DFT results

With DFT (PBEsol), we obtain for the CoCr₂Ge (110) surface (F4̄3m, no. 216) (4.0 Å slab) (remark: doubtful) a DOS near EF (about ±0.2 eV) of 0.912 states/eV per atom and a largest local spin magnetic moment μ_spin of 1.620 μ_B.
With DFT (PBEsol), we obtain for the GaAgMg₂Ba (100) surface (I4mm, no. 107) (7.0 Å slab) (remark: doubtful) a DOS near EF (about ±0.2 eV) of 0.839 states/eV per atom.
Calculations on a (101̄0) thin film of InPdPtLa (~8 Å thick) with rev-vdW-DF2 yield a DOS near EF (about ±0.2 eV) of 0.594 states/eV per atom.
With HSE06 hybrid DFT, we obtain for the (0001) surface of VRu3 (P63/mmc) (6.3 Å film) a DOS near EF (about ±0.2 eV) of 0.744 states/eV per atom.
Calculations on the RuLaGe (100) surface (P4/nmm, no. 129) (4.3 Å slab) with HISS yield a DOS near EF (about ±0.2 eV) of 0.928 states/eV per atom.
Calculations on AlRu₄Ti₅ (P4/mmm, no. 123) with HSE06 hybrid DFT yield a DOS near EF (about ±0.2 eV) of 0.410 states/eV per atom.
With WC, we obtain for the NiPtCo₂Fe₂ (101̄0) surface (P3̄m1, no. 164) (10.5 Å slab) a DOS near EF (about ±0.2 eV) of 0.767 states/eV per atom, a spin polarization near EF of -52.49 % and a largest local spin magnetic moment μ_spin of 2.888 μ_B.
Calculations on the IrSr₂Ge (010) surface (Amm2, no. 38) (11.8 Å slab) with BLYP yield a DOS near EF (about ±0.2 eV) of 0.703 states/eV per atom.
With DFT-LDA, we obtain for the Ni₃La₂Si₂ (110) surface (C2/m, no. 12) (10.4 Å slab) a DOS near EF (about ±0.2 eV) of 0.770 states/eV per atom.
Calculations on the Al₃Nb₅ (101) surface (I4/mcm, no. 140) (9.1 Å slab) with HSE06 hybrid DFT yield a DOS near EF (about ±0.2 eV) of 0.659 states/eV per atom.
Calculations on the Ga₂WHf₂ (100) surface (P4/mbm, no. 127) (6.9 Å slab) with r2SCAN meta-GGA yield a DOS near EF (about ±0.2 eV) of 0.670 states/eV per atom.
With r2SCAN+SOC, we obtain for the Ag₄Pd₂Ba (100) surface (I4/mmm, no. 139) (7.0 Å slab) a DOS near EF (about ±0.2 eV) of 0.222 states/eV per atom.
Calculations on Nb3Al2 (P4/mbm) with DFT-LDA yield a DOS near EF (about ±0.2 eV) of 0.416 states/eV per atom.
With DFT (PBEsol), we obtain for the NiPdTe (010) surface (Pnma, no. 62) (7.5 Å slab) a DOS near EF (about ±0.2 eV) of 0.740 states/eV per atom.
With r2SCAN meta-GGA, we obtain for NiPt₂CoFe₆ (P4mm, no. 99) a DOS near EF (about ±0.2 eV) of 0.612 states/eV per atom, a spin polarization near EF of -58.73 % and a largest local spin magnetic moment μ_spin of 3.324 μ_B.
Calculations on the (100) surface of LaRu2GeP (I4mm) (8.3 Å film) with SG4 yield a DOS near EF (about ±0.2 eV) of 0.570 states/eV per atom.
With r2SCAN meta-GGA, we obtain for the Zn₂Ca₂Sr (100) surface (I4/mmm, no. 139) (4.9 Å slab) a DOS near EF (about ±0.2 eV) of 0.688 states/eV per atom.
With DFT-LDA, we obtain for the InPt₂Np₂ (100) surface (P4/mbm, no. 127) (3.8 Å slab) (remark: not the ground state) a DOS near EF (about ±0.2 eV) of 3.932 states/eV per atom, a spin polarization near EF of 84.30 % and a largest local spin magnetic moment μ_spin of 3.555 μ_B.
Calculations on the (100) surface of YbAg2Si2 (I4/mmm) (6.2 Å film) with HISS yield a DOS near EF (about ±0.2 eV) of 0.278 states/eV per atom.
With rMS-RPBEl, we obtain for the (100) surface of YTi2Al4 (I4/mmm) (10.3 Å film) a DOS near EF (about ±0.2 eV) of 1.015 states/eV per atom.
With DFT (PBEsol), we obtain for the (110) surface of RhCo2Ni (P4mm) (5.4 Å film) a DOS near EF (about ±0.2 eV) of 1.679 states/eV per atom, a spin polarization near EF of -49.58 % and a largest local spin magnetic moment μ_spin of 1.920 μ_B.
Calculations on hexagonal hafnium diboride with DFT (PBEsol) yield a DOS near EF (about ±0.2 eV) of 0.103 states/eV per atom.
With SOGGA, we obtain for a (110) film of MnCoPtGa (about 8 Å thick, with Fe for the outermost Co) a DOS near EF (about ±0.2 eV) of 0.840 states/eV per atom, a spin polarization near EF of -38.68 % and a largest local spin magnetic moment μ_spin of 3.623 μ_B.
With r2SCAN+SOC, we obtain for the (100) surface of TaNbC2 (P4/nmm) (4.7 Å film) a DOS near EF (about ±0.2 eV) of 0.589 states/eV per atom.